Simulation summary

1. a-SiO₂ with an OH site density of 4.1 sites/nm², reaction [C2H3O2]* + Mo(PhEt)2 → [C2H3O2]Mo(PhEt)* + PhEt (Mo(PhEt)2 = bis(ethylbenzene)molybdenum) at a full inhibitor layer of acetic acid (bound by AcOH + OH* → C2H3O2* + H2O; 3.4 per nm²), A = 1.45 nm², P = 10 Pa: transition-state theory on optB88-vdW//r2SCAN+rVV10 (remark: not checked against measurements; from a constrained structure, not a true saddle; one patch of a glass that a learned potential made; the slab has a lower form; with estimated vibrations) Arrhenius activation energy of the reaction from the adsorbed state at 250 °C 1.99 eV, common logarithm of the forward reaction rate coefficient (per second, from the adsorbed state) at 250 °C -6.5, log10(k_−1/s⁻¹) for the reverse step at 250 °C 3.4, log10 of the reactive sticking probability at 250 °C -16.6
2. hydroxylated m-HfO₂(1̄11) with terminal and bridging OH coverages of 2.3 and 2.3 nm⁻², C atom (in C9H17HfN2O3; bonded to 3 H and N; one of 4 alike) of the adsorbed product of the step O-Hf(C5H5)(NMe2)2* + O3 → O-Hf(NMe2)2(C5H5O3)* (earlier: HfCp(NMe2)3 binds at O-H and loses NMe2 as HNMe2), adsorption density 0.76 nm⁻²: r2SCAN on r2SCAN+rVV10 geometries (remark: the product may have lower forms) C Bader charge (ground state) 0.29 e, Bader charge on C in the core-hole state, including the charge of the hole -0.81 e, Bader electron gain ΔN of the adsorbate in response to core ionization (overestimates the transferred charge) 0.14, spread of the C 1s initial-state shifts across like atoms (highest minus lowest) 0.34 eV